Simulation summary

Hg2GeSiP4 (I-4) by r2SCAN → εs 17.4
57R-SiC (R3m, no. 160) by r2SCAN → εs 9.9; vs expt.: SiC (4H, P63mc): static permittivity 9.7 (300 K)
tetragonal La3Ge6N11 (P4bm, no. 100) by r2SCAN → εs 17.9
triclinic Bi2BaF12 (P1, no. 1) by r²SCAN and r²SCAN+rVV10 → εs 7.2